[r²SCAN] tetragonal LaAuOSe in P4bm, #100: La–O nearest-neighbor distance = 2.37 angstrom, Au–Se nearest-neighbor distance = 2.58 angstrom
[r2SCAN+rVV10] triclinic C16H24Cu3N2O22 in P-1, #2: H–O nearest-neighbor distance = 0.97 angstrom, H–C nearest-neighbor distance = 1.08 angstrom, N–O nearest-neighbor distance = 1.23 angstrom, C–O nearest-neighbor distance = 1.25 angstrom, shortest C–C bond length = 1.38 angstrom, Cu–O nearest-neighbor distance = 1.91 angstrom